| formula | space group | case | theory | remark | result | lab value |
|---|---|---|---|---|---|---|
| rock-salt CdS | Fm-3m | - | MACE-MPA-0 (machine-learned potential) | - | bulk modulus K 71 GPa | CdS (P63mc): bulk modulus = 62 GPa |
| Ga$_2$SeS | - | nanosheet, uniaxial strain of -1% parallel to the shortest primitive vector | GGA-PBE | - | E$_{strained}$ − E$_{unstrained}$ 0.793 meV/atom; uniaxial membrane stress (negative in compression) -0.727 N/m | - |
| beta-Sn$_3$N$_4$ | P6$_3$/m | - | GGA-PBEsol | - | elastic modulus C$_{44}$ 33.79 GPa | - |
| SnGe$_2$S$_3$ | P3m1 | - | SevenNet-l3i5 (machine-learned potential) | doubtful: it relaxed to a cell whose proportions differ from the given one's by over 8%; without LO-TO splitting | maximum zone-center phonon frequency (no LO-TO splitting) 281 cm⁻¹ | - |
| Cu$_2$MnSn | Ama2 | uniaxial strain ∥ [100]: +0.5% | GGA-PBEsol | not the ground state | distance from Cu to its farthest first-shell neighbor 2.925 angstrom; mean transverse normal strain -0.146 % | - |
| CdMnS2 | P-3m1 | - | SevenNet-l3i5 (machine-learned potential) | not the ground state | bulk modulus K 71 GPa | - |
| Zn$_2$SSe | P3m1 | - | LAK | - | electron effective mass m* 0.19 m₀ | - |
| BiTi$_2$SbO$_6$ | Cm | - | GGA-PBE | - | E$_f$ -2.01 eV/atom | - |
| PdNi | Pmmn | - | GGA-PBEsol | - | V/N 12.6 Å³ per atom | - |
| In$_2$GaAlP$_4$ | P3m1 | fixed In$_2$GaAlAs$_4$ cell | GGA-PBE | - | Voigt–Reuss–Hill shear modulus 33.46 GPa; VRH Young's modulus 77.26 GPa; elastic modulus C$_{11}$ 84.20 GPa; elastic modulus C$_{12}$ 17.31 GPa; elastic modulus C$_{13}$ 8.77 GPa | - |
| BePO$_3$ | - | nanosheet | HSE | - | ionisation energy 7.64 eV | - |
| Mg3P2 | P-3m1 | - | GGA-PBEsol | - | directional harmonic mean hole mass ⟨1/m$_h$*⟩⁻¹ 0.296 m₀; Voigt–Reuss–Hill shear modulus 30.17 GPa; VRH Young's modulus 78.27 GPa; elastic modulus C$_{11}$ 118.3 GPa; elastic modulus C$_{12}$ 55.66 GPa | - |
| Cu2MgWO6 | R3 | - | PBE+U | - | total magnetic moment per atom 0.20 Bohr magnetons per atom | - |
| GeSi$_3$O$_8$ | Imm2 | - | MACE-MPA-0 (machine-learned potential) | - | energy difference ΔE with respect to the Cmmm ordered configuration 2.239 meV/atom | - |
| SnGe$_6$Si | P3m1 | uniaxial strain ∥ [0001]: -1.5% | PET-MAD-S 1.6 (machine-learned potential) | - | V/N 23.9 Å³ per atom | - |
| SiGe5N8 | Pm | -0.75% biaxial strain in the (001) plane | GGA-PBEsol | doubtful | directional harmonic mean hole mass ⟨1/m$_h$*⟩⁻¹ 4.219 m₀ | - |